Crystal, Space group, Case, Theory, Remark, Result
NbTa2CN2, "Cm, #8", "neutral vacant C site (next to 6 Ta), 36-atom cell", DFT (r2SCAN), -, density of electronic states g(E) within roughly 0.4 eV on either side of the Fermi level 0.361 states/eV per atom
ordered BaGa0.5Al0.5, "R3m, #160", -, DFT-PBEsol, -, density of electronic states g(E) within roughly 0.4 eV on either side of the Fermi level 0.946 states/eV per atom
Al2NiPt, "I-4m2, #119", "neutral vacant Ni site, 36-atom cell", hybrid DFT (HSE06), -, density of electronic states g(E) within roughly 0.4 eV on either side of the Fermi level 0.191 states/eV per atom
Pt2Sc3Mg, "Pmc21, #26", -, hybrid DFT (HSE06), -, density of electronic states g(E) within roughly 0.4 eV on either side of the Fermi level 0.648 states/eV per atom
YIrPtSi2, P4/nmm, "neutral Si vacancy (5-fold site), 40-atom cell", DFT (r2SCAN), -, density of electronic states g(E) within roughly 0.4 eV on either side of the Fermi level 0.325 states/eV per atom
AlGaIn4Sb6, "C2, #5", "Sn substitutional on In (site 1 of 4), 12.5% Sn", r2SCAN+SOC, -, density of electronic states g(E) within roughly 0.4 eV on either side of the Fermi level 0.388 states/eV per atom
YHfNi2Al4, Amm2, "neutral Y vacancy, 32-atom cell", DFT (r2SCAN), -, density of electronic states g(E) within roughly 0.4 eV on either side of the Fermi level 0.422 states/eV per atom
FeSi2 (iron disilicide), "P4/mmm, #123", -, hybrid DFT (HSE06), -, density of electronic states g(E) within roughly 0.4 eV on either side of the Fermi level 0.261 states/eV per atom
Ti10Ge7, "P-31m, #162", "vanadium substitutional on Ti (site 2 of 3), 1 in 20", DFT (r2SCAN), -, density of electronic states g(E) within roughly 0.4 eV on either side of the Fermi level 0.661 states/eV per atom
MoLaN2, "P4/mmm, #123", -, LAK, -, density of electronic states g(E) within roughly 0.4 eV on either side of the Fermi level 0.327 states/eV per atom
AuPtScMg, "F-43m, #216", "Ag substitutional on Au, 1 in 16", GAM, -, density of electronic states g(E) within roughly 0.4 eV on either side of the Fermi level 0.533 states/eV per atom
Ti3NSe, Cmcm, "Br substituting for Se, 1 in 6", hybrid DFT (HSE06), -, density of electronic states g(E) within roughly 0.4 eV on either side of the Fermi level 0.436 states/eV per atom
GaPdU, "P-62m, #189", "Zn substitutional on Pd (next to 6 Ga and 3 U), 11.1% Zn", DFT-PBEsol, -, density of electronic states g(E) within roughly 0.4 eV on either side of the Fermi level 1.886 states/eV per atom; spin polarization P close to the Fermi level 68.54 %; net μ_spin per cell 20.15 Bohr magnetons; largest local spin magnetic moment μ_spin 1.974 Bohr magnetons
Zr3Se2Te4, P-3m1, "Bi substituting for Zr (next to 6 Te), 1 in 12", MGGAC, -, density of electronic states g(E) within roughly 0.4 eV on either side of the Fermi level 0.218 states/eV per atom
D019 Co3Mo, -, "Sc substitutional on Co, 1 in 18", DFT (r2SCAN), -, density of electronic states g(E) within roughly 0.4 eV on either side of the Fermi level 0.749 states/eV per atom; spin polarization P close to the Fermi level 7.38 %; net μ_spin per cell 8.871 Bohr magnetons; largest local spin magnetic moment μ_spin 1.057 Bohr magnetons
Y2ScGaN, P4/mmm, "neutral Ga vacancy, 30-atom cell", hybrid DFT (HSE06), -, density of electronic states g(E) within roughly 0.4 eV on either side of the Fermi level 0.535 states/eV per atom
Nb3V8Al, P3m1, "Ta substituting for V (site 2 of 4), 1 in 24", DFT (r2SCAN), -, density of electronic states g(E) within roughly 0.4 eV on either side of the Fermi level 1.073 states/eV per atom
InTiZr2, "P4/mmm, #123", -, DFT-PBEsol, -, density of electronic states g(E) within roughly 0.4 eV on either side of the Fermi level 1.085 states/eV per atom
Ba2Mg4Sn3Sb, P-4m2, -, DFT (LDA), doubtful, density of electronic states g(E) within roughly 0.4 eV on either side of the Fermi level 0.249 states/eV per atom
CaY2Cu2Al7, R-3m, "Ga substituting for Al (6-fold site), 1 in 28", HISS, -, density of electronic states g(E) within roughly 0.4 eV on either side of the Fermi level 0.295 states/eV per atom
Ga2RhSr6, "P31m, #157", "In substitutional on Ga, 1 in 6", r2SCAN+SOC, -, density of electronic states g(E) within roughly 0.4 eV on either side of the Fermi level 0.680 states/eV per atom
Mo2TiHf5N8, "P2/m, #10", -, SOGGA, -, density of electronic states g(E) within roughly 0.4 eV on either side of the Fermi level 0.420 states/eV per atom
CrSc2C2, "C2/m, #12", "Mn substitutional on Cr, 1 in 6", hybrid DFT (HSE06), -, density of electronic states g(E) within roughly 0.4 eV on either side of the Fermi level 0.420 states/eV per atom
FePd8Ni2, C2/m, -, r2SCAN+rVV10, -, density of electronic states g(E) within roughly 0.4 eV on either side of the Fermi level 0.837 states/eV per atom; spin polarization P close to the Fermi level -54.97 %; largest local spin magnetic moment μ_spin 3.589 Bohr magnetons
Al2Pd4YCa, "P-6m2, #187", "Ta substitutional on Y, 1 in 4", AM05, -, density of electronic states g(E) within roughly 0.4 eV on either side of the Fermi level 0.532 states/eV per atom
Mo9WGe4Si2, "P1, #1", -, AM05, -, density of electronic states g(E) within roughly 0.4 eV on either side of the Fermi level 0.648 states/eV per atom
CoNa2S2, "Ibam, #72", "As substitutional on S, 1 in 12", DFT-PBEsol, -, density of electronic states g(E) within roughly 0.4 eV on either side of the Fermi level 0.625 states/eV per atom; spin polarization P close to the Fermi level -30.88 %; net μ_spin per cell 12.38 Bohr magnetons; largest local spin magnetic moment μ_spin 2.058 Bohr magnetons
Sn4Ru4Sr3, "I-42m, #121", "neutral Sr self-interstitial, 33-atom cell", DFT (r2SCAN), -, density of electronic states g(E) within roughly 0.4 eV on either side of the Fermi level 0.645 states/eV per atom
Sn4CuAg3La2, "P-4m2, #115", "neutral vacant Sn site (site 2 of 3), 30-atom cell", DFT-PBEsol, -, density of electronic states g(E) within roughly 0.4 eV on either side of the Fermi level 0.450 states/eV per atom
Sc4SbTe3, "Cmmm, #65", "neutral vacant Sb site, 32-atom cell", DFT (r2SCAN), -, density of electronic states g(E) within roughly 0.4 eV on either side of the Fermi level 0.625 states/eV per atom
SnGaIr2Sr, "Cmme, #67", "Bi substitutional on Sn, 1 in 6", DFT (r2SCAN), -, density of electronic states g(E) within roughly 0.4 eV on either side of the Fermi level 0.423 states/eV per atom
Ir2CaGe2, "I4/mmm, #139", "Ru substitutional on Ir, 1 in 10", r2SCAN+SOC, -, density of electronic states g(E) within roughly 0.4 eV on either side of the Fermi level 0.305 states/eV per atom